crystal; space group; case; functional; remark; result; lab value
Co₄PtNi₃; C2/m; (100) biaxial strain, ε = -2.25%; r2SCAN meta-GGA; -; net moment 1.22 μB/atom; -
CdMoF₆; R3̄; -; r²SCANh; -; largest spin moment on one atom 1.288 μB; -
Ag₂GeS₂Te; Cmc2₁; -; MACE-MPA-0 (machine-learned potential); -; lowest optical phonon at the zone centre (negative if imaginary) 29.16 cm⁻¹; -
ordered Mg₀.₅Zn₀.₅S₀.₅Te₀.₂₅Se₀.₂₅; Pm; -; HSE06 hybrid DFT; -; volume 24.4 Å³/atom; -
MgZnMo2N4; P-3m1; -3.6% uniaxial strain along [0001], other dimensions held; r2SCAN meta-GGA; -; mean electron mass 0.52 m_e; -
SrCu₂O₂; I4₁/amd; (110) biaxial strain, ε = +1%; DFT (PBEsol); doubtful; mean in-plane stress, positive in tension 1.481 GPa; -
C₄H₉NSe₃; P2₁2₁2₁; -; DFT-LDA; -; hole mass (harmonic mean over directions) 1.477 m_e; -
Cs₂LiRhF₆; P3̄m1; -2% strain applied along the [112̄0] axis; r2SCAN meta-GGA; -; calculated smallest direct gap 2.819 eV; -
ordered Hf₀.₇₅Ti₀.₂₅TaSi; Amm2; -; DFT (PBEsol); -; density of states within about 0.4 eV of the Fermi level 0.537 states/eV per atom; -
PtTi; C2/m; -; HISS; doubtful: it includes the strain energy of another functional's geometry; energy relative to the P213 structure -42.07 meV/atom; -
TaNb2Mo2W6; Cm; -; HSE06 hybrid DFT; -; density of states within about 0.4 eV of the Fermi level 0.358 states/eV per atom; -
PbBr₂ (lead bromide); R3̄m; -; r²SCAN0; -; calculated smallest direct gap 4.348 eV; PbBr2 (Pnma): band gap 4.23 eV (from exciton spectrum)